Simulation summary

## CdZr₃N (space group Cmcm)
DFT (PBEsol) results
lowest optical-branch frequency at the BZ center (negative for an imaginary mode): 86.52 cm-1

## Y₃Co₇Cu₂ (space group R3̄m)
MACE-MPA-0 (machine-learned potential) results
lowest optical-branch frequency at the BZ center (negative for an imaginary mode): 60.82 cm-1

## C₃H₃FN₂O₃ (space group P2₁/m)
rVV10 results
lowest optical-branch frequency at the BZ center (negative for an imaginary mode): 30.95 cm-1

## Y₂Ni₄AlSi₃ (space group P4̄m2)
PET-OMat-S (machine-learned potential) results
lowest optical-branch frequency at the BZ center (negative for an imaginary mode): 108.0 cm-1

## Sr₂Pt₃CdSb₄ (space group P4̄m2)
DFT (PBEsol) results
lowest optical-branch frequency at the BZ center (negative for an imaginary mode): -35.95 cm-1

## Ga4NAs2Sb (space group R3m)
MACE-MPA-0 (machine-learned potential) results
lowest optical-branch frequency at the BZ center (negative for an imaginary mode): 39.21 cm-1

## SrPtSn₂Ge (space group I4mm)
DFT (PBEsol) results
lowest optical-branch frequency at the BZ center (negative for an imaginary mode): 70.68 cm-1

## HgZnSTe (space group R3m)
vdW-DF2 results
lowest optical-branch frequency at the BZ center (negative for an imaginary mode): 27.01 cm-1

## ZrIr₂Pd (space group P4/mmm)
PET-OMAD-S (machine-learned potential) results
lowest optical-branch frequency at the BZ center (negative for an imaginary mode): 125.3 cm-1

## Pb₃SeTe₂ (space group P3̄m1)
r2SCAN meta-GGA results
lowest optical-branch frequency at the BZ center (negative for an imaginary mode): 19.71 cm-1

## C₁₀H₆O₆ (space group C2/c), under 0.5 GPa pressure
rVV10 results
lowest optical-branch frequency at the BZ center (negative for an imaginary mode): 57.89 cm-1

## Sc₂FeAlC (space group P4/mmm)
DFT-LDA results
lowest optical-branch frequency at the BZ center (negative for an imaginary mode): 75.79 cm-1

## TiAuB (space group P-3m1)
MACE-MPA-0 (machine-learned potential) results
lowest optical-branch frequency at the BZ center (negative for an imaginary mode): 39.20 cm-1

## SbTeSe3 (space group P21/m)
DFT (PBEsol) results
lowest optical-branch frequency at the BZ center (negative for an imaginary mode): -50.10 cm-1
reflectance at 589 nm: 47.73 %
refractive index n (λ = 589 nm): 3.519
imaginary refractive index (589 nm): 2.550
refractive index n (λ = 193 nm): 1.069
imaginary refractive index (193 nm): 1.577

## V₂NiAl₂B₂ (space group Cmmm)
SevenNet-l3i5 (machine-learned potential) results
lowest optical-branch frequency at the BZ center (negative for an imaginary mode): 133.4 cm-1

## TiZnIn₂ (space group P4/mmm)
DFT (PBEsol) results
lowest optical-branch frequency at the BZ center (negative for an imaginary mode): 99.10 cm-1

## YZr2Au4Zn (space group R-3m)
MACE-MPA-0 (machine-learned potential) results
lowest optical-branch frequency at the BZ center (negative for an imaginary mode): 37.56 cm-1

## PbCaZnS₃ (space group Cmcm)
PET-MAD-S 1.6 (machine-learned potential) results
lowest optical-branch frequency at the BZ center (negative for an imaginary mode): -27.97 cm-1

## ZnSnBi2 (space group I-42d)
PET-OMAD-S (machine-learned potential) results
lowest optical-branch frequency at the BZ center (negative for an imaginary mode): 25.61 cm-1

## Mg₂Cd₃S₃Se₂ (space group R3m)
PET-OMat-S (machine-learned potential) results
lowest optical-branch frequency at the BZ center (negative for an imaginary mode): 28.63 cm-1

## Sc₂Ni₉Ga (space group P4/mmm)
r2SCAN meta-GGA results
remark: doubtful
lowest optical-branch frequency at the BZ center (negative for an imaginary mode): 103.4 cm-1

## LaIr₂Ga₂ (space group P4/nmm)
DFT (PBEsol) results
lowest optical-branch frequency at the BZ center (negative for an imaginary mode): 40.84 cm-1

## Ti₄MoWNi₂ (space group P4/mmm)
SevenNet-l3i5 (machine-learned potential) results
lowest optical-branch frequency at the BZ center (negative for an imaginary mode): -35.35 cm-1

## Ag₃P (space group Pm3̄m)
HISS results
lowest optical-branch frequency at the BZ center (negative for an imaginary mode): -37.19 cm-1